Relaxed structures from a DFT study of these cases:
- C on Ga's site with added H near the interface of Si3N4 on the polar faces of GaN
- C on Ga's site near the interface of Si3N4 on the polar faces of GaN

They can include metastable forms and reference structures, such as a clean host or a free molecule. Learned potentials proposed many of the starting structures, and made any amorphous part.

A periodic cell (CGa74H21N146Si50, charge -3), relaxed in r2SCAN:
292
Lattice="11.4786 0 0 -0.4415 11.4701 0 -0.2932 -0.2245 23.9293" pbc="T T T"
H 7.181 10.3 0.003
N 10.166 1.222 0.41
N 0.039 6.626 0.516
N 9.178 4.401 0.666
N 10.535 9.629 0.744
N 1.689 0.432 0.802
N 6.984 1.962 0.771
N 3.832 2.71 0.83
N 0.759 3.561 0.822
N 6.129 4.971 0.758
N 3.06 5.769 0.84
N 2.17 8.85 0.802
N 4.297 11.085 0.772
N 8.29 7.35 0.899
N 5.255 8.07 0.877
N 7.4 10.399 0.983
Ga 0.398 1.668 1.348
Ga 8.731 2.489 1.253
Ga 10.129 7.829 1.315
Ga 0.842 10.181 1.349
Ga 9.221 10.969 1.281
Ga 5.688 3.162 1.415
Ga 10.943 4.868 1.415
Ga 4.748 6.255 1.418
Ga 1.786 7.024 1.352
Ga 6.525 0.277 1.453
Ga 3.366 0.897 1.456
Ga 2.578 4.085 1.465
Ga 7.845 5.555 1.456
Ga 6.989 8.611 1.546
Ga 3.912 9.333 1.488
N 9.207 10.942 3.249
N 0.354 1.736 3.319
N 8.786 2.505 3.261
N 10.961 4.824 3.33
N 1.693 7.088 3.329
N 10.097 7.835 3.267
N 0.82 10.123 3.313
N 6.526 0.198 3.397
N 3.469 0.945 3.4
N 5.647 3.257 3.368
N 2.565 4.002 3.403
N 7.868 5.546 3.369
N 4.809 6.315 3.382
N 6.99 8.613 3.445
N 3.904 9.364 3.402
Ga 10.524 9.647 3.898
Ga 1.674 0.443 3.986
Ga 10.084 1.232 3.975
Ga 7.011 1.995 3.975
Ga 3.894 2.731 4.038
Ga 0.795 3.504 4.002
Ga 9.205 4.263 3.989
Ga 6.1 5.028 4.029
Ga 3.017 5.807 3.991
Ga -0.056 6.598 3.991
Ga 8.343 7.335 3.999
Ga 2.112 8.863 4.01
Ga 7.456 10.428 3.999
Ga 5.222 8.085 4.062
Ga 4.34 11.156 4.063
N 10.524 9.647 5.818
N 10.095 1.213 5.938
N 7.007 1.984 5.94
N 9.213 4.271 5.941
N -0.065 6.585 5.932
N 8.33 7.345 5.934
N 7.458 10.409 5.947
N 1.678 0.449 5.954
N 3.897 2.738 5.989
N 0.804 3.514 5.959
N 6.113 5.035 5.972
N 3.016 5.81 5.952
N 5.214 8.105 5.997
N 2.113 8.881 5.956
N 4.344 11.16 6.007
Ga 10.104 7.909 6.526
Ga 6.573 0.2 6.612
Ga 3.431 0.954 6.635
Ga 0.374 1.73 6.624
Ga 8.772 2.478 6.592
Ga 5.675 3.241 6.606
Ga 2.572 4.026 6.609
Ga 10.976 4.806 6.594
Ga 7.891 5.562 6.572
Ga 4.779 6.307 6.609
Ga 1.701 7.096 6.595
Ga 7 8.628 6.579
Ga 3.867 9.376 6.624
Ga 0.748 10.137 6.603
Ga 9.248 10.877 6.579
N 8.798 2.442 8.547
N 10.986 4.871 8.549
N 7.921 5.614 8.511
N 1.703 7.114 8.539
N 10.158 8.173 8.457
N 6.985 8.636 8.523
N 9.443 10.666 8.542
N 6.608 0.166 8.576
N 3.397 0.925 8.595
N 0.388 1.74 8.598
N 5.675 3.24 8.559
N 2.575 4.032 8.567
N 4.782 6.308 8.555
N 3.811 9.373 8.569
N 0.462 10.043 8.583
Ga 9.22 4.293 9.122
Ga -0.091 6.729 9.139
Ga 8.4 7.444 9.124
Ga 5.209 8.112 9.148
C 10.499 9.579 9.051
Ga 10.133 1.11 9.2
Ga 7.014 1.97 9.196
Ga 3.883 2.741 9.218
Ga 0.819 3.545 9.241
Ga 6.146 5.048 9.154
Ga 2.999 5.824 9.207
Ga 7.562 10.365 9.205
Ga 4.333 11.141 9.178
Ga 1.608 0.37 9.301
Ga 2.001 8.9 9.251
N 9.208 4.366 11.048
N 8.409 7.451 11.04
N 10.077 1.264 11.128
N 6.166 5.037 11.1
N -0.079 6.737 11.06
N 5.258 8.086 11.087
N 4.308 11.122 11.121
N 7.007 1.982 11.166
N 3.915 2.797 11.183
N 0.825 3.582 11.234
N 3.002 5.846 11.156
N 2.122 8.9 11.211
N 7.494 10.421 11.171
N 1.745 0.474 11.292
Ga 10.961 4.948 11.624
Ga 6.522 0.162 11.716
Ga 8.794 2.581 11.688
Ga 7.909 5.681 11.692
Ga 4.806 6.285 11.699
Ga 7.029 8.622 11.712
Ga 3.521 1 11.819
Ga 0.356 1.749 11.845
Ga 5.7 3.266 11.773
Ga 1.665 7.11 11.823
Ga 10.145 8.114 11.76
Ga 3.926 9.312 11.75
Ga 2.599 4.088 11.918
Ga 9.189 11.037 11.947
N 10.597 9.898 12.102
Ga 0.931 10.182 12.138
H 0.193 1.592 13.388
N 6.104 -0.061 13.541
H 4.019 1.235 13.533
N 8.949 2.942 13.554
N 10.814 5.175 13.576
N 8.059 5.744 13.627
N 4.997 6.116 13.602
N 6.998 8.26 13.601
N 9.985 7.715 13.668
N 5.594 3.198 13.83
N 2.953 4.269 13.805
N 1.408 7.145 13.761
N 4.08 8.671 13.763
N 8.98 0.044 14.002
H -0.003 4.488 13.955
N 1.694 9.844 14.049
H 6.56 3.423 14.087
Si 9.156 4.563 14.061
H 4.279 9.616 14.125
Si 8.406 7.379 14.154
Si 5.505 7.611 14.193
Si 4.57 4.65 14.336
Si -0.212 6.81 14.273
Si 5.462 1.292 14.483
H 0.447 2.646 14.456
Si 2.414 8.334 14.508
H 9.299 10.986 14.469
Si 6.927 11.207 14.649
Si 8.78 1.724 14.731
N 0.559 3.375 15.171
N 7.171 1.401 15.267
Si 2.183 3.885 15.267
Si 0.913 10.584 15.285
N 1.505 0.798 15.519
N 9.215 4.332 15.737
N 10.681 10.616 15.698
N 3.373 2.709 15.846
N 4.62 0.4 15.922
N 10.069 1.832 15.93
N 5.699 7.634 15.914
N 8.465 7.833 15.873
N 6.578 10.167 15.94
N -0.372 6.765 16.034
N 4.714 4.813 16.08
Si 10.612 3.448 16.169
N 2.813 8.014 16.204
Si -0.127 0.788 16.272
Si 3.013 1.148 16.288
H 9.062 5.129 16.34
N 1.962 5.229 16.411
Si 7.041 8.58 16.438
Si 9.814 7.569 16.895
Si 4.388 7.905 16.917
N 1.303 10.032 16.942
Si 5.254 10.843 16.92
H 6.389 2.002 17.013
Si 4.548 3.317 16.964
Si 3.464 5.372 17.199
Si 0.509 5.731 17.159
Si -0.355 10.19 17.316
N 11.07 4.192 17.616
Si 2.522 9.146 17.616
N 4.261 9.545 17.565
N 5.701 2.33 17.703
H 6.819 6.033 17.832
N 2.584 1.339 17.935
N 10.314 8.899 17.948
N -0.153 0.31 18.007
N 9.405 6.424 18.095
N 4.086 6.667 18.11
N 6.862 0.103 18.175
N 3.515 3.979 18.193
N 7.092 8.751 18.157
H 2.016 0.61 18.338
H 8.753 2.124 18.607
N 0.616 6.723 18.599
Si 7.932 5.981 18.791
Si 2.675 2.72 18.929
Si 7.375 10.343 18.879
Si 10.059 3.871 19.047
Si 5.926 1.26 19.137
N 9.628 2.191 19.121
N 8.353 4.413 19.329
N 2.117 8.825 19.35
Si 10.359 0.675 19.415
Si 10.574 6.497 19.376
N 8.98 10.655 19.506
Si 10.114 9.281 19.646
Si 6.505 8.112 19.719
Si 4.285 6.257 19.827
N 4.979 -0.072 19.945
N 1.295 3.015 19.949
Si 1.614 7.246 19.947
N 3.802 2.293 20.128
N 10.925 4.958 20.074
N 5.433 4.885 20.164
N 7.502 6.846 20.245
N 2.576 5.839 20.275
N 9.906 7.757 20.321
N 4.901 7.905 20.28
N 6.638 9.741 20.315
N 6.397 2.461 20.357
Si 7.115 4.024 20.431
N 2.146 0.302 20.506
Si 1.123 4.634 20.608
N -0.024 9.875 20.6
Si 1.722 10.047 20.585
Si 3.777 0.731 20.792
Si 4.896 3.353 20.752
Si 4.784 9.729 20.8
Si 1.131 1.586 21.041
N 10.992 0.926 21.114
H -0.381 10.697 21.106
Si 8.698 7.358 21.469
H 0.178 8.217 21.518
N 0.714 7.35 21.554
N 3.142 9.866 21.674
Si 7.263 10.09 21.913
N 8.363 0.279 22.128
N 7.364 4.288 22.163
N 0.775 4.815 22.311
N 9.548 6.013 22.349
N 8.205 8.738 22.303
N 4.518 3.625 22.407
N 5.53 10.143 22.396
H 7.571 0.813 22.51
N 4.08 0.93 22.466
Si 9.815 1.243 22.497
N 1.677 2.295 22.519
N 10.122 3.026 22.498
H 5.499 6.1 22.552
Si -0.158 6.226 22.646
Si 8.97 4.383 22.83
Si 5.788 4.706 22.945
Si 3.426 2.396 23.044
Si 0.378 3.339 23.035
Si 4.051 10.82 22.961
H 1.947 8.616 23.71
H 10.175 9.392 23.652
H 7.927 7.272 23.819
H 4.993 7.894 23.786

A periodic cell (CGa74H21N146Si50, charge -2, net moment 1 μB), relaxed in r2SCAN:
292
Lattice="11.4786 0 0 -0.4415 11.4701 0 -0.2932 -0.2245 23.9293" pbc="T T T"
H 7.19 10.297 0.007
N 10.165 1.227 0.414
N 0.039 6.627 0.522
N 9.18 4.404 0.671
N 10.537 9.631 0.749
N 1.69 0.435 0.81
N 6.987 1.964 0.776
N 3.834 2.713 0.833
N 0.76 3.564 0.826
N 6.131 4.974 0.76
N 3.06 5.771 0.847
N 2.172 8.852 0.806
N 4.299 11.088 0.775
N 8.293 7.351 0.905
N 5.259 8.073 0.88
N 7.403 10.4 0.988
Ga 8.733 2.494 1.249
Ga 0.4 1.673 1.347
Ga 10.131 7.831 1.317
Ga 9.224 10.972 1.28
Ga 6.526 0.278 1.45
Ga 5.69 3.166 1.413
Ga 10.946 4.872 1.416
Ga 4.75 6.257 1.417
Ga 1.786 7.026 1.353
Ga 0.844 10.182 1.352
Ga 3.369 0.9 1.455
Ga 2.58 4.086 1.465
Ga 7.846 5.557 1.458
Ga 6.992 8.611 1.549
Ga 3.915 9.335 1.487
N 0.356 1.742 3.322
N 8.79 2.508 3.259
N 10.964 4.829 3.334
N 1.694 7.089 3.334
N 10.101 7.838 3.273
N 0.822 10.125 3.321
N 9.211 10.944 3.254
N 6.529 0.201 3.397
N 3.473 0.948 3.401
N 5.65 3.26 3.369
N 2.568 4.003 3.405
N 7.871 5.549 3.374
N 4.813 6.316 3.384
N 3.908 9.366 3.403
N 6.995 8.614 3.451
Ga 10.526 9.647 3.899
Ga 1.678 0.449 3.977
Ga 10.088 1.238 3.971
Ga 7.014 1.998 3.97
Ga 3.898 2.733 4.036
Ga 0.798 3.509 4.001
Ga 9.208 4.265 3.987
Ga 6.102 5.029 4.028
Ga 3.021 5.808 3.988
Ga -0.054 6.602 3.995
Ga 8.348 7.336 4.002
Ga 2.118 8.863 4.005
Ga 7.457 10.43 3.993
Ga 5.224 8.086 4.06
Ga 4.343 11.158 4.06
N 10.525 9.647 5.832
N 10.098 1.218 5.942
N 7.011 1.987 5.938
N 9.216 4.272 5.942
N -0.066 6.592 5.947
N 8.34 7.349 5.948
N 1.684 0.455 5.954
N 3.901 2.74 5.989
N 0.807 3.518 5.96
N 6.118 5.037 5.973
N 3.02 5.811 5.952
N 5.218 8.105 5.997
N 2.12 8.882 5.958
N 7.461 10.412 5.95
N 4.348 11.162 6.006
Ga 10.106 7.907 6.531
Ga 6.574 0.206 6.609
Ga 3.439 0.958 6.633
Ga 0.379 1.736 6.624
Ga 8.772 2.482 6.592
Ga 5.678 3.243 6.605
Ga 2.576 4.027 6.609
Ga 10.978 4.806 6.595
Ga 7.894 5.56 6.573
Ga 4.783 6.306 6.607
Ga 1.709 7.094 6.592
Ga 6.999 8.63 6.576
Ga 3.876 9.379 6.62
Ga 0.768 10.145 6.565
Ga 9.241 10.891 6.552
N 8.802 2.441 8.55
N 7.927 5.616 8.514
N 1.71 7.111 8.537
N 10.176 8.229 8.505
N 6.983 8.637 8.522
N 9.473 10.662 8.543
N 6.613 0.166 8.575
N 3.399 0.923 8.595
N 0.393 1.746 8.601
N 5.678 3.237 8.559
N 2.579 4.03 8.569
N 10.987 4.876 8.551
N 4.786 6.305 8.555
N 3.811 9.374 8.566
N 0.45 10.054 8.569
C 10.527 9.642 8.81
Ga 9.222 4.294 9.128
Ga -0.068 6.716 9.15
Ga 8.377 7.441 9.132
Ga 10.143 1.135 9.214
Ga 7.015 1.97 9.199
Ga 3.887 2.74 9.221
Ga 0.825 3.55 9.248
Ga 6.147 5.043 9.158
Ga 3.009 5.817 9.209
Ga 5.205 8.107 9.15
Ga 7.544 10.36 9.209
Ga 4.333 11.14 9.181
Ga 1.619 0.397 9.314
Ga 2.02 8.885 9.251
N 8.391 7.424 11.042
N 10.076 1.247 11.14
N 9.207 4.353 11.053
N 6.16 5.019 11.105
N -0.074 6.702 11.065
N 5.254 8.075 11.087
N 4.302 11.111 11.123
N 7.006 1.973 11.168
N 3.91 2.782 11.186
N 0.827 3.562 11.242
N 3.003 5.831 11.156
N 2.127 8.879 11.203
N 7.483 10.409 11.168
N 1.741 0.456 11.303
Ga 10.961 4.917 11.638
Ga 6.516 0.155 11.715
Ga 8.791 2.57 11.695
Ga 7.898 5.657 11.701
Ga 4.804 6.273 11.704
Ga 7.019 8.61 11.716
N 10.591 9.832 11.731
Ga 3.521 0.987 11.832
Ga 5.694 3.25 11.777
Ga 1.669 7.089 11.828
Ga 10.123 8.022 11.779
Ga 3.926 9.302 11.755
Ga 0.355 1.737 11.858
Ga 2.601 4.076 11.925
Ga 9.182 11.008 11.94
Ga 0.912 10.144 12.105
H 0.193 1.573 13.399
N 6.105 -0.059 13.54
H 3.99 1.208 13.509
N 8.949 2.943 13.557
N 10.805 5.186 13.584
N 8.07 5.756 13.63
N 5.002 6.108 13.604
N 6.991 8.264 13.603
N 9.989 7.759 13.678
N 5.586 3.173 13.843
N 2.95 4.269 13.807
N 1.404 7.136 13.76
N 4.069 8.671 13.761
N 8.996 0.023 13.991
H -0.007 4.507 13.977
N 1.645 9.829 14.026
H 6.553 3.399 14.097
Si 9.153 4.564 14.071
H 4.272 9.614 14.129
Si 8.401 7.39 14.163
Si 5.499 7.607 14.198
Si 4.565 4.646 14.345
Si -0.214 6.817 14.281
Si 5.484 1.292 14.494
H 0.442 2.652 14.455
Si 2.401 8.332 14.506
H 9.303 10.98 14.5
Si 6.935 11.195 14.643
Si 8.79 1.719 14.728
N 0.553 3.382 15.168
N 7.187 1.39 15.263
Si 2.178 3.889 15.27
Si 0.908 10.588 15.283
N 1.507 0.8 15.516
N 9.207 4.33 15.745
N 10.677 10.624 15.694
N 3.37 2.715 15.848
N 4.625 0.411 15.911
N 10.072 1.831 15.927
N 5.694 7.636 15.915
N 8.462 7.837 15.875
N 6.579 10.166 15.939
N -0.378 6.77 16.035
N 4.712 4.816 16.084
Si 10.608 3.45 16.174
N 2.806 8.021 16.199
Si -0.122 0.794 16.277
Si 3.013 1.154 16.287
H 9.052 5.124 16.35
N 1.958 5.234 16.41
Si 7.037 8.58 16.444
Si 9.809 7.572 16.902
Si 4.381 7.91 16.916
N 1.297 10.032 16.934
Si 5.257 10.848 16.92
H 6.394 2.01 17.023
Si 4.544 3.32 16.969
Si 3.459 5.376 17.202
Si 0.505 5.734 17.162
Si -0.36 10.192 17.314
N 11.069 4.195 17.618
Si 2.517 9.152 17.617
N 4.255 9.554 17.556
N 5.697 2.333 17.706
H 6.815 6.036 17.837
N 2.585 1.34 17.934
N 10.309 8.903 17.949
N -0.153 0.311 18.008
N 9.401 6.426 18.098
N 4.078 6.674 18.11
N 6.858 0.106 18.174
N 3.509 3.982 18.195
N 7.088 8.753 18.159
H 2.027 0.606 18.342
H 8.748 2.127 18.62
N 0.612 6.729 18.599
Si 7.929 5.982 18.796
Si 2.673 2.72 18.932
Si 7.372 10.347 18.881
Si 5.921 1.262 19.141
N 9.63 2.193 19.123
Si 10.058 3.874 19.052
N 8.352 4.415 19.333
N 2.113 8.831 19.349
Si 10.357 0.677 19.419
Si 10.571 6.499 19.379
N 8.978 10.658 19.507
Si 10.111 9.285 19.649
Si 6.503 8.114 19.723
Si 4.282 6.261 19.829
N 4.977 -0.072 19.948
Si 1.611 7.251 19.948
N 1.294 3.017 19.953
N 3.804 2.293 20.126
N 10.925 4.962 20.077
N 5.431 4.888 20.165
N 7.5 6.849 20.249
N 2.572 5.843 20.275
N 9.903 7.76 20.323
N 4.897 7.909 20.28
N 6.637 9.744 20.318
N 6.397 2.463 20.36
Si 7.114 4.025 20.434
N 2.143 0.306 20.508
Si 1.123 4.638 20.61
N -0.027 9.879 20.603
Si 1.72 10.051 20.588
Si 3.776 0.732 20.794
Si 4.895 3.356 20.753
Si 4.782 9.73 20.803
Si 1.13 1.589 21.046
N 10.99 0.929 21.121
H -0.384 10.698 21.11
Si 8.696 7.362 21.472
H 0.174 8.221 21.52
N 0.712 7.355 21.557
N 3.14 9.868 21.677
Si 7.262 10.092 21.915
N 8.361 0.283 22.131
N 7.364 4.291 22.167
N 0.776 4.82 22.314
N 8.205 8.742 22.31
N 4.518 3.628 22.409
N 9.547 6.018 22.354
N 5.529 10.145 22.4
H 7.566 0.819 22.502
N 4.078 0.933 22.468
Si 9.809 1.25 22.495
N 1.676 2.296 22.525
N 10.122 3.03 22.503
H 5.499 6.105 22.555
Si -0.159 6.229 22.646
Si 8.97 4.388 22.832
Si 5.788 4.71 22.945
Si 3.426 2.399 23.045
Si 0.379 3.344 23.038
Si 4.05 10.823 22.961
H 1.947 8.619 23.714
H 10.176 9.392 23.656
H 7.931 7.275 23.824
H 4.999 7.898 23.789

A periodic cell (CGa74H21N146Si50, charge +1), relaxed in r2SCAN:
292
Lattice="11.4786 0 0 -0.4415 11.4701 0 -0.2932 -0.2245 23.9293" pbc="T T T"
H 7.14 10.316 0.015
N 10.157 1.244 0.434
N 0.035 6.619 0.54
N 9.181 4.405 0.686
N 6.985 1.971 0.802
N 3.835 2.716 0.839
N 0.76 3.564 0.834
N 6.124 4.981 0.763
N 2.171 8.85 0.81
N 10.526 9.632 0.782
N 4.297 11.093 0.783
N 1.686 0.444 0.851
N 3.055 5.772 0.868
N 8.28 7.346 0.91
N 5.253 8.076 0.883
N 7.386 10.406 0.994
Ga 8.727 2.51 1.238
Ga 9.188 10.999 1.22
Ga 0.394 1.689 1.347
Ga 1.783 7.022 1.349
Ga 10.115 7.796 1.26
Ga 0.864 10.186 1.306
Ga 6.509 0.287 1.448
Ga 3.382 0.91 1.448
Ga 5.682 3.178 1.404
Ga 10.946 4.862 1.412
Ga 4.75 6.258 1.408
Ga 2.579 4.081 1.461
Ga 7.832 5.547 1.452
Ga 6.982 8.613 1.538
Ga 3.919 9.342 1.482
N 0.349 1.748 3.327
N 8.787 2.509 3.263
N 10.959 4.832 3.334
N 1.688 7.092 3.338
N 10.085 7.826 3.281
N 9.188 10.952 3.266
N 6.52 0.205 3.4
N 3.47 0.951 3.401
N 5.647 3.263 3.37
N 2.565 4.003 3.408
N 7.867 5.546 3.375
N 4.81 6.319 3.383
N 6.988 8.614 3.445
N 3.902 9.37 3.403
N 0.812 10.128 3.359
Ga 10.506 9.644 3.568
Ga 1.68 0.477 3.97
Ga 10.086 1.261 3.97
Ga 7.004 2.003 3.962
Ga 3.898 2.738 4.033
Ga 0.8 3.516 3.999
Ga 9.203 4.269 3.983
Ga 6.093 5.029 4.025
Ga 3.023 5.804 3.98
Ga -0.044 6.589 3.994
Ga 8.315 7.327 3.996
Ga 2.13 8.848 4.006
Ga 7.42 10.424 3.987
Ga 5.215 8.083 4.056
Ga 4.335 11.162 4.061
N 1.694 0.478 5.937
N 10.094 1.24 5.928
N 7.009 1.989 5.933
N 9.213 4.281 5.935
N 3.016 5.813 5.944
N -0.059 6.579 5.935
N 8.328 7.346 5.933
N 2.142 8.873 5.946
N 7.442 10.414 5.933
N 3.902 2.748 5.984
N 0.806 3.514 5.954
N 6.112 5.037 5.966
N 5.225 8.102 5.99
N 4.341 11.162 6.004
Ga 6.554 0.215 6.614
Ga 3.453 0.977 6.637
Ga 0.38 1.74 6.629
Ga 8.759 2.503 6.597
Ga 5.674 3.246 6.606
Ga 2.577 4.031 6.609
Ga 10.98 4.787 6.601
Ga 7.876 5.55 6.576
Ga 4.78 6.303 6.61
Ga 1.714 7.09 6.599
Ga 10.075 7.775 6.574
Ga 6.995 8.629 6.584
Ga 3.9 9.374 6.628
N 10.537 9.657 6.644
Ga 0.918 10.19 6.6
Ga 9.137 10.994 6.587
C 10.529 9.647 8.22
N 8.803 2.438 8.542
N 10.986 4.872 8.544
N 7.925 5.612 8.507
N 4.787 6.297 8.548
N 1.712 7.103 8.53
N 10.161 8.168 8.515
N 6.978 8.633 8.515
N 9.421 10.706 8.534
N 6.613 0.16 8.567
N 3.398 0.917 8.585
N 0.39 1.746 8.587
N 5.677 3.23 8.55
N 2.577 4.025 8.558
N 3.81 9.367 8.56
N 0.52 10.071 8.551
Ga 9.222 4.293 9.142
Ga 10.151 1.14 9.232
Ga 7.014 1.966 9.206
Ga 3.883 2.735 9.23
Ga 6.143 5.034 9.17
Ga 3.011 5.808 9.217
Ga -0.054 6.708 9.175
Ga 8.36 7.439 9.155
Ga 5.199 8.097 9.161
Ga 7.532 10.345 9.234
Ga 4.327 11.131 9.196
Ga 1.611 0.399 9.321
Ga 0.828 3.549 9.256
Ga 2.021 8.867 9.269
N 8.377 7.408 11.046
N 10.068 1.244 11.14
N 9.203 4.346 11.052
N 6.153 5.003 11.107
N -0.072 6.682 11.07
N 5.25 8.066 11.084
N 4.297 11.104 11.118
N 7.002 1.97 11.158
N 3.901 2.771 11.17
N 0.825 3.552 11.233
N 3.002 5.824 11.152
N 2.127 8.868 11.199
N 7.466 10.408 11.172
N 1.723 0.439 11.264
N 10.581 9.814 11.635
Ga 6.5 0.16 11.729
Ga 8.786 2.565 11.706
Ga 10.959 4.903 11.658
Ga 7.89 5.645 11.72
Ga 4.802 6.265 11.715
Ga 7.013 8.603 11.727
Ga 5.676 3.229 11.779
Ga 1.669 7.079 11.841
Ga 10.119 8.008 11.775
Ga 3.924 9.296 11.767
Ga 3.492 0.971 11.861
Ga 0.356 1.722 11.858
Ga 2.604 4.066 11.933
Ga 9.184 10.992 11.937
Ga 0.891 10.128 12.092
H 3.737 1.116 13.437
H 0.227 1.549 13.393
N 6.114 0.005 13.558
N 8.953 2.939 13.557
N 10.807 5.182 13.588
N 8.073 5.753 13.635
N 5.014 6.099 13.605
N 6.993 8.265 13.603
N 9.993 7.762 13.669
N 2.955 4.27 13.805
N 1.407 7.131 13.757
N 4.071 8.674 13.752
N 5.584 3.136 13.861
N 9.019 0.012 13.976
H -0.007 4.506 13.995
N 1.629 9.825 14.006
H 6.556 3.388 14.083
Si 9.156 4.561 14.084
H 4.271 9.611 14.137
Si 8.406 7.392 14.168
Si 5.502 7.604 14.204
Si -0.212 6.818 14.285
Si 4.563 4.644 14.36
H 0.457 2.651 14.47
Si 2.398 8.334 14.505
H 9.324 10.971 14.499
Si 5.607 1.333 14.59
Si 6.963 11.182 14.643
Si 8.836 1.713 14.733
N 0.561 3.392 15.168
N 7.249 1.384 15.306
Si 2.183 3.898 15.276
Si 0.913 10.592 15.277
N 1.524 0.803 15.519
N 10.683 10.633 15.692
N 9.214 4.324 15.753
N 4.661 0.45 15.912
N 10.101 1.834 15.929
N 3.381 2.73 15.853
N 5.698 7.64 15.915
N 8.467 7.836 15.876
N 6.591 10.165 15.939
N -0.375 6.772 16.036
N 4.72 4.824 16.092
Si 10.622 3.455 16.186
N 2.813 8.028 16.193
Si -0.099 0.796 16.288
Si 3.027 1.169 16.285
H 9.045 5.113 16.362
N 1.964 5.244 16.41
Si 7.043 8.577 16.451
Si 9.813 7.572 16.906
Si 4.385 7.918 16.916
N 1.3 10.029 16.925
Si 5.273 10.855 16.926
Si 4.551 3.332 16.987
H 6.43 2.048 17.071
Si 3.462 5.385 17.209
Si 0.513 5.741 17.167
Si -0.356 10.189 17.311
N 4.258 9.568 17.548
N 11.08 4.201 17.629
Si 2.521 9.159 17.616
N 5.707 2.351 17.731
N 2.604 1.342 17.937
H 6.813 6.039 17.855
N -0.14 0.308 18.015
N 10.311 8.904 17.952
N 9.404 6.427 18.104
N 4.08 6.685 18.116
N 6.864 0.108 18.184
N 3.511 3.993 18.208
N 7.09 8.756 18.165
H 2.047 0.604 18.339
H 8.757 2.132 18.634
N 0.617 6.735 18.606
Si 7.934 5.985 18.806
Si 2.678 2.723 18.937
Si 7.38 10.348 18.889
N 9.64 2.196 19.136
Si 10.068 3.877 19.062
Si 5.93 1.263 19.157
N 8.361 4.419 19.35
Si 10.364 0.675 19.416
Si 10.575 6.503 19.381
N 2.121 8.839 19.354
N 8.985 10.66 19.518
Si 6.507 8.115 19.726
Si 10.121 9.287 19.652
Si 4.285 6.267 19.834
N 4.988 -0.074 19.967
N 1.301 3.019 19.967
Si 1.618 7.258 19.951
N 3.806 2.298 20.139
N 10.932 4.969 20.093
N 5.438 4.895 20.185
N 2.575 5.849 20.286
N 7.506 6.856 20.264
N 9.913 7.763 20.333
N 4.902 7.914 20.289
N 6.648 9.743 20.331
N 6.402 2.463 20.382
Si 7.118 4.028 20.439
N 2.15 0.308 20.519
Si 1.135 4.645 20.61
N -0.02 9.88 20.614
Si 1.725 10.053 20.593
Si 3.782 0.736 20.799
Si 4.899 3.359 20.76
Si 4.789 9.725 20.811
N 10.993 0.933 21.138
Si 1.137 1.591 21.05
H -0.38 10.696 21.124
Si 8.702 7.372 21.474
H 0.175 8.229 21.533
N 0.717 7.364 21.579
N 3.145 9.865 21.694
Si 7.272 10.088 21.922
N 8.368 0.283 22.151
N 7.365 4.296 22.183
N 0.787 4.823 22.326
N 8.225 8.746 22.343
N 4.517 3.634 22.421
N 9.55 6.026 22.377
N 5.541 10.14 22.422
H 7.56 0.83 22.469
N 4.081 0.935 22.481
Si 9.805 1.267 22.47
N 1.674 2.289 22.543
N 10.121 3.036 22.521
H 5.498 6.126 22.572
Si -0.156 6.227 22.632
Si 8.969 4.396 22.832
Si 5.785 4.723 22.935
Si 3.429 2.404 23.041
Si 0.384 3.348 23.036
Si 4.055 10.823 22.955
H 1.953 8.611 23.717
H 10.151 9.385 23.686
H 7.913 7.271 23.827
H 4.993 7.904 23.791
